Simulation summary

Crystal & Symmetry & Functional & Mean atomic volume [Å3/atom] \\
\hline
BiSbSeTe2 & Cm & PET-OMat-S+D3(BJ) (machine-learned potential) & 30.6 \\